NbSeS [R-3m]; r2SCAN+D3(BJ); computed electronic band gap: 0.00 eV
Pb5CdSeTe5 [P3m1]; HSE06; computed electronic band gap: 1.11 eV